First-principles data

1L α-In2Se3 (at -4% biaxial strain, uniform polarization reversal at fixed lattice) was studied in r2SCAN+rVV10 (remark: not checked against measurements; rough), where its barrier out of a deeper well on the path equals 101 meV per 5-atom cell.